Calculated properties

Ti$_{5}$Ru (space group C2/m), (001) slab by r2SCAN -> surface energy 2.22 J/m²
Tl3TaS4 (space group I-43m), (110) surface by r2SCAN (remark: may be polar) -> surface energy 0.56 J/m²
Tl$_{3}$AsSe$_{3}$ (space group R3m), (10-11) slab by r2SCAN+rVV10 -> surface energy 0.26 J/m²
Zr$_{3}$In (space group P4/mmm), (111) slab by r2SCAN+rVV10 -> surface energy 1.84 J/m²
Mn$_{3}$Pd$_{7}$ (space group Cmmm), (151) slab by r2SCAN+rVV10 -> surface energy 1.84 J/m²
NaZn$_{2}$Al$_{4}$ (space group Cmmm), (100) slab by r2SCAN -> surface energy 0.81 J/m²
TmLu$_{2}$Fe$_{9}$ (space group R-3m), (0001) slab by r2SCAN -> surface energy 1.93 J/m²
NaInSi$_{2}$O$_{6}$ pyroxene, (100) slab by r2SCAN+rVV10 -> surface energy 1.35 J/m²
Be$_{2}$Sn$_{2}$As$_{3}$P (space group C2), (100) slab by r2SCAN -> surface energy 0.92 J/m²
ThNbC$_{2}$ (space group Pnma), (001) slab by r2SCAN+rVV10 -> surface energy 2.27 J/m²
Sr$_{2}$Bi$_{4}$Ti$_{5}$O$_{18}$ (space group Aea2), (111) slab by r2SCAN -> surface energy 0.95 J/m²
bcc Fe, (110) slab by r2SCAN -> surface energy 2.52 J/m² [measured: Fe (Im-3m): mean surface energy = 2.1 J/m² (generally measured just below the melting point)]
Sc11Os4 (space group Fm-3m), (100) surface by r2SCAN -> surface energy 1.63 J/m²
SiSeS (space group C2/m), (101) surface by r2SCAN+rVV10 -> surface energy 0.11 J/m²
Rh$_{5}$Pt$_{2}$ (space group I4/mmm), (001) slab by r2SCAN -> surface energy 1.84 J/m²
AgZnGaPo$_{3}$ (space group Cm), (100) slab by r2SCAN+rVV10 -> surface energy 0.39 J/m²